Computed values

Calculations on a metal with a share of the trapped electrons at an O vacancy holding one H (charge -1; with two electrons trapped on metals) in amorphous In-Ga mixed oxide with a molar In-to-Ga ratio of 1:2 with LAK ΔSCF on r²SCAN geometries (remark: not checked against measurements; a learned potential made the glass; some sites may ionize in a larger cell; some sites aren't minima in HSE06; some sites include a lasting rearrangement of the glass; most sites are probably less stable than at charge +1) yield an intersite spread in the chemical shift of the In 3d photoelectron binding energy (1σ, restricted to the 28 sites where that atom is In) of 0.28 eV.

With LAK ΔSCF on r²SCAN geometries, we obtain for the nearest metal to an H on metal at interstitial H (charge -1) in amorphous In-Ga-Zn oxide (In:Ga:Zn = 2:1:2) (remark: not checked against measurements; a learned potential made the glass; some sites aren't minima in HSE06; some sites include a lasting rearrangement of the glass; most sites probably have a lower form) an intersite spread in the chemical shift of the In 3d photoelectron binding energy (1σ, restricted to the 7 sites where that atom is In) of 0.21 eV.

Calculations on the metal atom (of those within 4 Å) whose 1s level changes most at interstitial H (charge +1) in amorphous In-Ga-Zn oxide (In:Ga:Zn = 1:1:4) with HSE06 ΔSCF on r²SCAN geometries (remark: not checked against measurements; a learned potential made the glass; most sites include a lasting rearrangement of the glass) yield an intersite spread in the chemical shift of the In 3d photoelectron binding energy (1σ, restricted to the 5 sites where that atom is In) of 0.31 eV.

With LAK ΔSCF on r²SCAN geometries, we obtain for the metal atom (of those within 4 Å) whose 1s level changes most at an O vacancy (charge +2) in amorphous InGaZnO4 (remark: not checked against measurements; a learned potential made the glass; some sites include a lasting rearrangement of the glass) an intersite spread in the chemical shift of the In 3d photoelectron binding energy (1σ, restricted to the 24 sites where that atom is In) of 0.25 eV and an intersite spread in the chemical shift of the Zn 2p photoelectron binding energy (1σ, restricted to the 36 sites where that atom is Zn) of 0.45 eV.